Fe at the Σ5 (310)/[001] symmetric tilt GB in body-centred cubic Mo, Mo-site substitution, d = 2.1 Å from the GB plane, GB area per solute 0.78 nm² | r2SCAN (remark: this method missed its lab check) | energy change on moving the solute from a substitutional site in bulk Mo to the segregation site: -0.15 eV